barium calcium magnesium germanide Ba4Ca3MgGe4 (Pm, monoclinic) / DFT-r2SCAN / ΔEf: -0.7 eV atom⁻¹